Computed values

We ran r2SCAN on Ba3Zn2Sn3 (space group Cmcm) and found that its 5p-projected electron count per Ba site in the occupied bands is 6.0, its Ba 5p-band center vs. E<sub>F</sub> (occupied states) is -14.29 eV, its 3d-projected electron count per Zn site in the occupied bands is 10, its Zn 3d-band center vs. E<sub>F</sub> (occupied states) is -7.61 eV, its 5s-projected electron count per Sn site in the occupied bands is 1.7 and its Sn 5s-band center vs. E<sub>F</sub> (occupied states) is -7.33 eV.
When CaMnRh (space group P4/nmm) is calculated with r2SCAN, the 3d-projected electron count per Mn site in the occupied bands is 5.5, the Mn 3d-band center vs. E<sub>F</sub> (occupied states) is -2.98 eV, the 4d-projected electron count per Rh site in the occupied bands is 8.8 and the Rh 4d-band center vs. E<sub>F</sub> (occupied states) is -2.17 eV.
When Na<sub>2</sub>CoCl<sub>4</sub> (space group Pnma) is calculated with r²SCAN+U, the 3d-projected electron count per Co site in the occupied bands is 7.2, the centre of gravity of the occupied Co 3d states with respect to the top of the valence band is -2.64 eV, the 3p-projected electron count per Cl site in the occupied bands is 5.7 and the centre of gravity of the occupied Cl 3p states with respect to the top of the valence band is -1.55 eV.
We ran r2SCAN on Mn<sub>6</sub>AlGe (space group P4/mmm) and found that its 3d-projected electron count per Mn site in the occupied bands is 5.7, its Mn 3d-band center vs. E<sub>F</sub> (occupied states) is -2.82 eV, its 3p-projected electron count per Al site in the occupied bands is 2.7, its Al 3p-band center vs. E<sub>F</sub> (occupied states) is -3.49 eV, its 4s-projected electron count per Ge site in the occupied bands is 1.5 and its Ge 4s-band center vs. E<sub>F</sub> (occupied states) is -9.40 eV.